Calculated properties

Calculations on Hf2Zr2C3S (Cmmm) (1 + 1 superlattice) with SevenNet-0 (machine-learned potential) yield a bulk modulus B of 233 GPa.